With CCSD(T)//ωB97X-D3(BJ), we obtain for the gas-phase dissociative ionization e⁻ + SiH(NMe2) → Si(NMe2)⁺ + H + 2 e⁻ (remark: not checked against measurements) a thermochemical threshold energy at 0 K of 9.62 eV.

Calculations on Ag diffusion via vacancies in CoSi2 (cobalt disilicide) (Fm-3m) (occupying the Co lattice site, associated with a missing Co atom) with PBEsol on r²SCAN geometries (remark: not checked against measurements; an upper bound; activation energies built on it missed their lab check) yield a migration barrier (in all three dimensions) of 2.23 eV and a top of the highest hop in which the guest moves (above the lowest guest-vacancy pair) of 1.65 eV.

With binary-encounter-Bethe (BEB) theory on Hartree-Fock orbitals with an ωB97M-V threshold, we obtain for gaseous Se(iPr)2 (name: diisopropylselenium) (remark: not checked against measurements) a peak total electron-impact ionization cross section of 20.5 Å² and an electron energy at the peak of the ionization cross section of 70 eV.

Calculations on a Zn atom (bonded to 4 O; 3.61 Å from the defect) at an O vacancy holding one H (charge +1; as H on metal; the missing O was bonded to 4 In; nearest metals In at 1.9 Å, In at 2.3 Å, In at 2.3 Å, In at 2.4 Å and In at 3.8 Å) in non-crystalline In–Ga–Zn oxide with [In]:[Ga]:[Zn] = 5:1:6 with LAK on r²SCAN geometries (remark: such values missed their lab check; a learned potential made the glass) yield a quadrupole coupling C_Q of ⁶⁷Zn of -21.2 MHz.